Q: What does r²SCAN give for As on N's site next to Be on Ga's site in wurtzite GaN (space group P63mc) (charge -1, atom: As with 1 Be at 2.12 Å and 3 Ga at 2.26 Å, part of the defect)?
A: The Bader charge of As (ground state) is -1.10 e.